La₇Ni₁₆ (I4̄2m), r2SCAN-optimized geometry | r²SCAN with spin–orbit coupling | ballistic conductance per area (across the (001) plane) 0.224 ×10¹⁵ S/m² | ballistic conductance per area (across the (100) plane) 0.216 ×10¹⁵ S/m² | ballistic conductance per area (across the (110) plane) 0.220 ×10¹⁵ S/m² | ballistic conductance per area (across the (101) plane) 0.225 ×10¹⁵ S/m² | ballistic conductance per area (across the (111) plane) 0.225 ×10¹⁵ S/m²
gas-phase DEA reaction VOF₂ + e⁻ → VOF + F⁻ | CCSD(T)//ωB97X-D3(BJ) (remark: not checked against measurements; some of this molecule's thresholds have a large triples correction) | thermochemical threshold energy at 0 K 2.49 eV
wurtzite Al0.75Sc0.25N with Ga on 8.33% of the cation sites, (0001) film at 0% biaxial strain, one quasi-random Al32Sc12Ga4N48 cell | r²SCAN+rVV10 | mean Born effective charge of N (perpendicular to c) -2.71 e | mean Born effective charge of N (along c) -2.86 e
gallium(III) nitride, substitutional Fe impurity at the Ga site, q = +1, S = 4/2, without phonon–carrier scattering, n_def = 1×10²⁰ cm⁻³ | r²SCAN + T-matrix and Boltzmann transport (remark: this method missed its lab check on dopants that give free carriers; the defect's scattering is probably a little low; leaves out scattering by the defect's spin or reorientation; sensitive to a small gap between the defect's levels) | mean phonon-defect scattering rate (1 THz) 0.17 ns⁻¹ | mean phonon-defect scattering rate (1.5 THz) 0.88 ns⁻¹ | mean phonon-defect scattering rate (2 THz) 2.8 ns⁻¹ | mean phonon-defect scattering rate (3 THz) 13 ns⁻¹ | mean phonon-defect scattering rate (4 THz) 24 ns⁻¹ | mean phonon-defect scattering rate (6 THz) 37 ns⁻¹
gas-phase dissociation TiCp2Cl2⁺ → TiCp2Cl + Cl⁺ | ωB97M-V//ωB97X-D3(BJ) (remark: not checked against measurements) | dissociation energy at 0 K 7.71 eV
c-indium(III) oxide, oxygen–indium divacancy, charge 0, spin 1/2, on the In site with 6 O at a mean 2.19 Å, about C1 symmetry, nucleus: In with 6 O at 2.13 to 2.24 Å, 4.74 Å from the atom with the most spin | DD-PBE0 on HSE06 geometries (remark: this charge is never the stable one) | quadrupole coupling eQVzz/h of ¹¹⁵In -88.4 MHz | net spin on the atom (in its Voronoi cell) 0.001 electrons
gas-phase silyl group transfer between Al(CH₃)₃ and SiH₄ producing Al(SiH₃)(CH₃)₂ and CH₄ | transition-state theory with Eckart tunneling on PBE0-D3(BJ)//ωB97X-D3(BJ) (remark: not checked against measurements) | log10 of the rate constant in cm³ molecule⁻¹ s⁻¹ (100 °C, high-pressure limit) -27.1 | log10 of the rate constant in cm³ molecule⁻¹ s⁻¹ (200 °C, high-pressure limit) -24.2 | log10 of the rate constant in cm³ molecule⁻¹ s⁻¹ (300 °C, high-pressure limit) -22.1 | log10 of the rate constant in cm³ molecule⁻¹ s⁻¹ (400 °C, high-pressure limit) -20.6
adsorbed Al atom on Mo(111) | rev-vdW-DF2 | net Bader charge on the adsorbate 0.37 e | work function change on adsorption (one adsorbate per 1.2 nm²) 0.06 eV | highest harmonic wavenumber of the adsorbate 267 cm-1